Computed values

r2SCAN predicts that LaAuInGa2(100) [Imm2, #44] (4.3 Å film) has a mean distance to the nearest neighbour of 2.780 Å, a distance between the film's outermost nuclei of 3.254 Å and a shortest distance between two atoms of 2.653 Å.

PBEsol predicts that Mg3In [P63/mmc, #194] has a formation energy of -0.10 eV/atom.

HSE06 gives the neutral point defect Vac_Pd in SrPdTe [P63/mmc, #194] (24-atom cell, from the pure elements) (remark: doubtful: it includes the strain energy of another functional's geometry) a formation energy of 0.50 eV.

r²SCAN+D3(BJ)+SOC gives Pt3Ag2(110) [I4/mmm, #139] (3.9 Å film) a work function of 5.18 eV.

PBEsol gives YFeGe(100) [I4/mmm, #139] (6.0 Å film) a density of states within about 0.2 eV of the Fermi level of 0.974 states/eV per atom, a spin polarisation near the Fermi level of -38.70 % and a largest spin moment on one atom of 1.724 μB.

r2SCAN predicts that Ag2Se(010) [Pnma, #62] (9.6 Å film) has an electron affinity of 4.37 eV.

HSE06 gives La3Rh9B2Ge [P-3m1, #164] an elastic constant C33 of 192.8 GPa, an elastic constant C44 of 77.31 GPa and a Poisson's ratio (Hill average) of 0.382.

PBEsol predicts that the (101) surface of NbRh5In4 [P4/mmm] (11.9 Å film) has a work function of 4.06 eV.

HSE06 gives the point defect Pb_Si (site 3 of 5) in Sn3Ge4Si5 [Pm, #6] (1 in 10) a calculated widest gap near the Fermi level of 0.402 eV and a calculated gap between filled and empty levels of 0.402 eV.

PBEsol gives the neutral point defect N_i in Hf3Zr4TiN8 [Cm, #8] (48-atom cell, from the pure elements) a formation energy of 2.73 eV.

HSE06 predicts that the (001) surface of SrPb2F6 [Immm] (12.4 Å film) has a mean distance to the nearest neighbour of 2.450 Å, a distance between the film's outermost nuclei of 10.13 Å and a shortest distance between two atoms of 2.402 Å.

WC predicts that Zn2GeTe4(101) [I-42m, #121] (21.3 Å film) has an electron affinity of 4.21 eV.

r2SCAN gives the point defect Ag_Pd in TiPdSi [Pnma, #62] (1 in 8) a lattice constant a of 6.346 Å, a lattice constant b of 3.779 Å, a lattice constant c of 7.413 Å, a mean distance from the doped site to its 12 nearest neighbours of 2.777 Å and a change in volume per atom of 0.789 %.

r2SCAN predicts that TiPdZnAl(110) [F-43m, #216] (8.7 Å film) has a density of states within about 0.2 eV of the Fermi level of 0.415 states/eV per atom.

SOGGA predicts that the (10-10) surface of Pb5SnS4Se2 [P-3m1] (7.3 Å film) has an ionization potential of 4.90 eV.

B1WC predicts that HfGe2Si3N8 [R-3m, #166] has a calculated widest gap near the Fermi level of 2.209 eV and a calculated gap between filled and empty levels of 2.209 eV.